First-principles data

HSE06+D3 gives trigonal W₃S₂Se₄ in P3m1, No. 156 (+1.5% uniaxial deformation along [11-20], cell otherwise fixed) a calculated energy band gap of 1.06 eV.
HSE06 gives Hg3S2Se in P63mc (on the lattice of Cd3S2Se) a calculated energy band gap of 0.17 eV.
PBEsol0 gives rhombohedral LiYTi₂O₆ in R3, No. 146 (+1% uniaxial deformation along [11-20], cell otherwise fixed) a calculated energy band gap of 5.53 eV.
HSE06 gives Mg4TaNbO9 in P3c1 a calculated energy band gap of 5.49 eV.